r²SCAN+rVV10 predicts that cubic Mn2CoFe(110) surface (space group F-43m) (thickness t = 4.0 Å) (remark: doubtful) has a density of states within about 0.2 eV of the Fermi level of 0.661 states/eV per atom and a spin polarisation near the Fermi level of -55.44 %.

PBE predicts that the (100) surface of HfPtGe2 (space group Pmn21) (7.7 Å film) has a density of states within about 0.2 eV of the Fermi level of 0.670 states/eV per atom.